- a-Ga-Zn-O (cation ratio Ga:Zn = 1:5), Zn atom (bonded to 4 O; 4.00 Å from the defect) at an O vacancy holding two H (charge +2; as one H on metal and a hydroxyl; the missing O was bonded to 4 Zn; nearest metals Zn at 1.9 Å, Zn at 2.0 Å, Zn at 2.4 Å, Zn at 2.7 Å and Zn at 3.5 Å): r2SCAN (remark: not checked against measurements; a learned potential made the glass; without the cell's charged background, about 0.2 eV higher per unit of positive charge; with the core hole its sign may differ) initial-state Zn 1s binding-energy shift (relative to its element's mean in the defect-free film) -0.03 eV, initial-state Zn 1s binding-energy shift (relative to the same atom without the defect) -0.01 eV
- a-In-Zn-O (cation ratio In:Zn = 1:5), Zn atom (neighbours O at 1.94, 2.01 and 2.04 Å; H at 1.66 Å; nearest metal Zn at 2.73 Å; 1.66 Å from the defect) at an O vacancy holding two H (charge 0; as two H on metals; the missing O was bonded to 4 Zn; nearest metals Zn at 1.9 Å, Zn at 1.9 Å, Zn at 2.3 Å, Zn at 2.4 Å and Zn at 3.1 Å): r2SCAN (remark: not checked against measurements; a learned potential made the glass; with the core hole its sign may differ) initial-state Zn 1s binding-energy shift (relative to its element's mean in the defect-free film) 0.76 eV, initial-state Zn 1s binding-energy shift (relative to the same atom without the defect) 0.92 eV
- amorphous multicomponent oxide with In, Ga and Zn cations in a mole ratio of 2:1:3, Zn atom (bonded to 4 O; 3.49 Å from the defect) at interstitial H (charge -1; as H on metal; nearest metals In at 1.8 Å, Ga at 1.9 Å, Zn at 2.5 Å, Zn at 3.2 Å and In at 3.3 Å): r2SCAN (remark: not checked against measurements; a learned potential made the glass; usually not the lowest form at this charge; includes a lasting rearrangement of the glass; without the cell's charged background, about 0.2 eV higher per unit of positive charge; with the core hole its sign may differ) initial-state Zn 1s binding-energy shift (relative to its element's mean in the defect-free film) 0.32 eV, initial-state Zn 1s binding-energy shift (relative to the same atom without the defect) 0.02 eV